ωB97M-V/SMD//B3LYP-D4 with no outer waters predicts that [Mg(C$_3$H$_3$O$_4$)(H$_2$O)$_4$]+ in aqueous media (octahedral, singlet, ligand bound by 2 carboxyl O, protonated at carboxyl O; ligand, in any protonation state: malonate) has a smallest Wiberg bond index for carboxy O atoms bound to Mg of 0.09, a maximum Mg–O(carboxyl) Wiberg bond index (WBI) of 0.12 and a Mg–O(water) Wiberg bond order of 0.09.